RPBE//r2SCAN+rVV10 gives the etch step (*O)Si(OH)3 + H2O(g) + NH3(g) → *OH + NH3(g) + Si(OH)4(g) (H2O breaking the last Si-O back bond, with NH3 as the proton's relay; once the site has reacted with 1 H2O) on α-quartz SiO2(0001) with 9.7 geminal silanols per nm² (1.44 nm² cell) (remark: not checked against measurements; other bonds change too) a ΔE_rxn with reactants and products at infinite separation of -0.14 eV, a ΔE (separated reactants → adsorbed products) of -0.49 eV and a desorption energy E_des of both gas-phase products of 0.35 eV. rev-vdW-DF2//r2SCAN+rVV10 predicts that the reaction MoCl5 → MoCl4* + Cl* at a full inhibitor layer of butanethiol (bound by BuSH → C4H9* + S* + ½ H2; 2.7 per nm²), less one molecule per cell, on bare W(110) (1.48 nm² cell) (remark: not checked against measurements) has a ΔE_rxn (separated reactants → adsorbed products) of -5.29 eV. optB88-vdW//rev-vdW-DF2 predicts that NH3* → NH2* + H* on Mo(110) precovered with 10.7 F/nm² (surface cell area 1.12 nm²) (remark: not checked against measurements; the layer has a lower arrangement that the search missed) has a reaction energy for separately adsorbed reactants and products of -0.42 eV. r2SCAN+rVV10//rev-vdW-DF2 gives the dissociation step *CCHCCHC → *CCHC + *CHC on O/Ru(0001) with 9.8 O atoms per nm² already on the surface (surface cell area 1.02 nm²) (remark: not checked against measurements; the layer rearranges into a higher form than its reference, and a lower one may exist) a reaction energy for separately adsorbed reactants and products of 0.55 eV. rev-vdW-DF2 on r2SCAN+rVV10 geometries predicts that the reaction S-S + HF → S-F + H-S of one molecule with one S-S bond in a-GeS2 (at one 2.06 Å bond picked for a low transition state, with the attacked S bonded to 2 S, and the leaving S to 1 S and 1 Ge at an angle of 96° to the bond) (remark: the same calculation in r2SCAN+rVV10 missed its lab check on reaction energies; a learned potential made the glass) has a ΔE_rxn (vs. free molecule + empty glass, negative = favourable) of 1.20 eV. optB88-vdW//rev-vdW-DF2 gives Rh(211): cyclo[CH(CH3)CH2CH2CH2CH2]* → cyclo[C(CH3)CH2CH2CH2CH2]* + H* (remark: not checked against measurements) a reaction energy for separately adsorbed reactants and products of -0.13 eV. rev-vdW-DF2//r2SCAN+rVV10 predicts that the reaction PH2* → PH* + H* (decomposition of an adsorbed fragment; the group's H moves to a surface Si atom that is two bonds from its site, and its P atom bonds to a surface Si atom that is bonded to its site) at the two atoms of one dimer (Si-PH2 and Si-H) on otherwise adsorbate-free Si(001) 2×1 surface with one Ge atom in the subsurface directly under the adsorption site (2.36 nm² surface cell) (remark: not checked against measurements; a bare dimer is flat rather than buckled in some state) has a reaction energy (ΔE_rxn) of 0.11 eV and a reaction energy for forming the product at the most favorable site found of -0.62 eV. HSE06-D3(BJ)//r2SCAN+rVV10 gives the ligand transfer O* + Hhfac → O-H* + hfac*, which hands hfac to a top Ga atom (originally bonded to 3 O) on bare β-Ga2O3(010) (1.37 nm² cell) (remark: not checked against measurements; the surface is metastable, as it has a lower form) a ΔE from the separated reactants to the product of -2.94 eV and a reaction energy (from the separated reactants to the product, in the surface's lowest form found) of -3.04 eV. RPBE//rev-vdW-DF2 gives the reaction C2H2* → 2 CH* on Ir(211) (remark: not checked against measurements) a reaction energy for separately adsorbed reactants and products of -0.35 eV. RPBE//rev-vdW-DF2 predicts that the reaction Al(CH3CH(CH2)CH3)3* + ScI3* → Al(CH3CH(CH2)CH3)3I* + ScI2* on Al/Sc-terminated Al3Sc(111) (remark: this method puts whole depositions too far uphill; an adsorbate has partly split) has a reaction energy for separately adsorbed reactants and products of 0.76 eV. RPBE//rev-vdW-DF2 gives C2H2* → 2 CH* on Si-terminated NbSi2(10-12) (remark: not checked against measurements) a reaction energy for separately adsorbed reactants and products of -0.22 eV.